- CH<sub>3</sub>CHOH/Ru(0001) with 1.9 EtCp nm⁻² preadsorbed, lateral cell area: 1.59 nm²: r2SCAN+rVV10//rev-vdW-DF2 (remark: the same calculation in rev-vdW-DF2 missed its lab check on clean surfaces) formation energy (against CH4(g), H2O(g) and H2(g)) 1.47 eV
- gas-phase reaction MoOF4 + SiH3NHSiH3 → Mo(N(SiH3)2)(OH)F4, second reactant: a molecular model of an imide bridge; surface modeled: silicon nitride: ωB97X-D3(BJ) Hirshfeld charge on the Mo in the first reactant 1.13 e, H-N distance (reacting bond in the second reactant) 1.01 Å, H-N Mayer bond order (reacting bond in the second reactant) 0.91